Calculated properties

| compound | symmetry | case | functional | remark | result | measured |
|---|---|---|---|---|---|---|
| elemental fluorine | Cmce | at 2 GPa | DD-r2SCANH | - | calculated smallest direct gap 12.13 eV | - |
| SnSi4GeC4 | Cm | - | PET-MAD-S 1.6 (machine-learned potential) | - | bulk modulus 163 GPa | - |
| Ta2AsP | Imm2 | - | SevenNet-0 (machine-learned potential) | - | bulk modulus 176 GPa | - |
| Ag2SiSe2Te | Cmc21 | - | DFT (PBEsol) | doubtful | mean lattice thermal conductivity at 300 K 0.643 W/(m K); mean lattice thermal conductivity at 300 K with a single isotope of each element 0.648 W/(m K) | - |
| RbNaO6 | C2/m | - | DFT (r2SCAN) | - | mean distance from the Na site to its 14 nearest neighbours 2.797 Å | - |
| Hf2TiSe6 | P-3m1 | - | vdW-DF-cx | - | density of states within about 0.2 eV of the Fermi level 0.171 states/eV per atom | - |
| Sr2Mg2HfScPt4 | C222 | - | MACE-MPA-0 (machine-learned potential) | - | bulk modulus 69 GPa | - |
| yttrium(III) oxide | P63/mmc | - | DD-PBE0 | - | calculated smallest direct gap 5.820 eV | Y2O3 (Ia-3): band gap = 5.6 eV (approximate) |